bond-order (force field) run on Cd5ZnTe6 (P3m1), +0.75% biaxial strain in the (11-20) plane finished: energy relative to the unstrained cell = 0.767 meV/atom, mean in-plane stress, positive in tension = 0.496 GPa
PET-MAD-S 1.6 (machine-learned potential) run on TaSi₇C₈ (R3m, rhombohedral), +0.8% uniaxial deformation along [0001] finished: energy relative to the unstrained cell = 0.945 meV/atom, uniaxial stress, positive in tension = 3.609 GPa
MACE-MPA-0 (machine-learned potential) run on ZnCa₃F₈ (Cmmm, orthorhombic), -3.6% isotropic strain within the (100) plane finished: energy relative to the unstrained cell = 22.13 meV/atom, mean in-plane stress, positive in tension = -6.898 GPa
PET-OMat-S+D3(BJ) (machine-learned potential) run on ZnSn₇O₈ (Pmm2, orthorhombic), -1.5% isotropic strain within the (001) plane finished: energy relative to the unstrained cell = 4.027 meV/atom, mean in-plane stress, positive in tension = -2.583 GPa
optB88-vdW run on c-Na₃PS₄, +4.5% uniaxial deformation along [111] finished: energy relative to the unstrained cell = -0.596 meV/atom, uniaxial stress, positive in tension = 0.191 GPa
MACE-MPA-0 (machine-learned potential) run on CrLaGe₂ (Cmcm, orthorhombic), +1.12% shear deformation between [100] and [001] finished: energy relative to the unstrained cell = 0.038 meV/atom, shear stress = 0.051 GPa
PBE run on Bi₂Br₃I₃, nanosheet, in-plane uniaxial ε = +2.4%, ⊥ shortest lattice translation finished: energy relative to the unstrained cell = 0.966 meV/atom, uniaxial stress, positive in tension = 0.215 N/m
PBEsol run on HfSiO₄ (P2, monoclinic), uniaxial [010] strain of -2.25%, laterally clamped finished: energy relative to the unstrained cell = 4.077 meV/atom, uniaxial stress, positive in tension = -2.796 GPa